{"compound": "InAg3", "space_group": "#225", "system": "on the lattice of InSn3", "method": "DFT (LDA)", "remark": "doubtful", "mean Fermi velocity [10⁵ m/s]": 9.964}